We ran RPBE on a regular Hf-O bond near the Hf0.5Zr0.5O2(100) (orthorhombic)/SiO2 (amorphous) interface (0.2 Å into the orthorhombic Hf0.5Zr0.5O2 from interface 1, total charge 0, reaction: among the atoms of Hf-O + HF, a step that breaks Zr-O, Hf-O, Hf-O, Hf-O, Si-O and F-H and forms Zr-O, Hf-O, Hf-O, Si-F and O-H) (remark: one path at one site in one model; an end point may not be fully relaxed; not checked against measurements) and found that its energy of the initial state relative to the neutral site alone and HF in the gas is 0.01 eV.
When a regular aluminum–oxygen bond near the interface of amorphous Al2O3 on monolayer WSe2 (1.8 Å into the amorphous Al2O3 from interface 1, total charge 0, reaction: among the atoms of Al-O + HF, a step that breaks Al-O and O-H and forms Al-F and O-H) is calculated with HISS (remark: one path at one site in one model; an end point may not be fully relaxed; may include a change elsewhere in the stack; not checked against measurements), the energy of the initial state relative to the neutral site alone and HF in the gas is -1.33 eV and the energy of the final state relative to the neutral site alone and HF in the gas is -0.61 eV.
When a regular Hf-O bond near the interface of HfO2 on Ge(001) (1.8 Å into the amorphous HfO2 from interface 1, the upper (001) face of Ge against HfO2, total charge 0, reaction: among the atoms of Hf-O + HF, a step that breaks O-Hf, O-Hf, O-Hf, O-Hf, Hf-O and O-H and forms O-Hf and O-H) is calculated with r2SCAN+rVV10 (remark: one path at one site in one model; not checked against measurements), the energy of the initial state relative to the neutral site alone and HF in the gas is -1.85 eV and the energy of the final state relative to the neutral site alone and HF in the gas is -2.39 eV.